First-principles data

DFT-r2SCAN gives non-crystalline Bi–Zr–Ba–Te–O (14.4 at.% Bi, 8.9 at.% Zr, 3.7 at.% Ba, 10 at.% Te and 63 at.% O) (remark: a learned potential made the glass) a static dielectric constant ε$_{0}$ of 19.376.
DFT-r2SCAN predicts that TaLaN$_{3}$ [#12] has a magnetization M of 0.00 μB per atom.
DFT-r2SCAN gives RaSrMn2O6 [P63/mmc] a θ$_{CW}$ of -321 K.
GW (G₀W₀@r2SCAN) gives double perovskite Ca<sub>2</sub>LuNbO<sub>6</sub> a calculated lowest direct bandgap of 5.50 eV, a calculated band gap with SOC of 5.31 eV and a calculated minimum vertical band gap in the presence of SOC of 5.31 eV.